DFT results

Within r2SCAN+rVV10//rev-vdW-DF2, the elementary step CH$_{3}$OH* → CH$_{3}$* + OH* over Ru(10$\bar{1}$5) at an (EtCp) precoverage of 1.8 per nm² (surface cell area 1.69 nm²) (remark: not checked against measurements) is found to have a reaction energy E$_{rxn}$, non-interacting separate adsorbates of -1.53 eV.